Calculated properties

Q: What does DFT-r2SCAN give for trigonal Li<sub>2</sub>Mg<sub>3</sub>VMo<sub>6</sub>N<sub>12</sub> (space group P-31m, trigonal)?
A: The ΔH<sub>f</sub> is -1.00 eV per atom.